First-principles data

At the BEEF-vdW level, PtAl$_{4}$Ge [P4/mmm] shows a mean atomic volume of 18.3 Å³ per atom.